DFT results

PET-OMat-S (machine-learned potential) predicts that LiBa2CuP2 in P-6m2 has a V/N of 24.6 A^3/atom. HSE06+D3(BJ) predicts that C10H12Cl2AgN4O2 in P-1 (at 6 GPa) has a V/N of 8.5 A^3/atom. DFT-r2SCAN predicts that Ba2AuCuAs2 in P-6m2 (at 8 GPa) has a V/N of 23.7 A^3/atom. rigid-ion Morse (force field) predicts that Li2ScAlO4 in R-3m has a V/N of 11.5 A^3/atom. PET-OMat-S (machine-learned potential) gives InAl2P3 in C2/m (at 1.5 GPa) a V/N of 22.5 A^3/atom. DFT-r2SCAN predicts that In6AlAs6P in R3m (-3% biaxial strain in the (0001) plane) has a V/N of 26.1 A^3/atom. WC gives Pb3SSeTe in P3m1 a V/N of 29.6 A^3/atom. DFT-PBEsol predicts that BaPdSiGe2 in I4mm (+2.25% (001) biaxial strain) has a V/N of 21.0 A^3/atom.